TiSi2-type titanium digermanide, +1% equibiaxial strain in (010)
functional: LDA
density of states within about 0.2 eV of the Fermi level: 0.380 states/eV per atom

Ga5In3N7As in P3m1
functional: r²SCAN
remark: doubtful: it includes the strain energy of another functional's geometry
energy of formation: -0.25 eV/atom

Mo2As3 in C2/m, -2% uniaxial strain along [001]
functional: r²SCAN
volume: 17.3 Å³/atom

K5CuP2 in R-3m, no. 166
functional: PET-OMat-S (machine-learned potential)
bulk modulus: 19 GPa

InGaP2 in P3m1, no. 156, -0.75% equibiaxial strain in (0001)
functional: r²SCAN
volume: 22.7 Å³/atom

copper metasilicate (CuSiO3) in Pmma, no. 51, -0.8% equibiaxial strain in (001)
functional: r²SCAN+rVV10
remark: not the ground state
net moment: 0.20 μB/atom

Y4Ag4Se3STe4 in Pm, no. 6
functional: HSE
calculated smallest direct gap: 2.362 eV
hole mass (harmonic mean over directions): 0.787 m_e

ScZr2NbC4 in P-1
functional: PET-OMAD-S (machine-learned potential)
bulk modulus: 216 GPa

silicon diselenide (SiSe2) in P-3m1, no. 164, uniaxial strain ε = -1% along [11-20]
functional: rev-vdW-DF2
remark: doubtful: the gap is so narrow that the bands may be inverted
mean electron mass: 0.30 m_e

K2Cu in P6/mmm, no. 191
functional: MACE-MPA-0 (machine-learned potential)
elastic constant C11: 5.79 GPa
elastic constant C12: 11.37 GPa
elastic constant C13: -0.89 GPa
elastic constant C33: 15.01 GPa
elastic constant C44: 1.16 GPa

Cu5Hg in Cmmm, no. 65
functional: mBEEF
remark: doubtful: it includes the strain energy of another functional's geometry
energy of formation: 0.08 eV/atom

In2Al5As4Sb3 in R3m, no. 160
functional: r²SCAN
energy of formation: -0.38 eV/atom

AlGa4NP4 in R3m, no. 160, -1.5% equibiaxial strain in (0001)
functional: rMS-RPBEl
energy relative to the unstrained cell: 5.355 meV/atom
mean in-plane stress, positive in tension: -3.141 GPa

Ir2Rh4Al3Ge3 in Pmmm, no. 47
functional: r²SCAN
density of states within about 0.4 eV of the Fermi level: 0.326 states/eV per atom

LaFeCuAl5 in Imm2, no. 44
functional: MACE-MPA-0 (machine-learned potential)
energy of formation: -0.40 eV/atom

Nb2WMo in P4/mmm
functional: GGA-PBEsol
elastic constant C13: 159.8 GPa
elastic constant C33: 405.3 GPa
elastic constant C44: 66.77 GPa
Poisson's ratio (Hill average): 0.340
longitudinal speed of sound in a polycrystal: 5.517 km/s
transverse speed of sound in a polycrystal: 2.717 km/s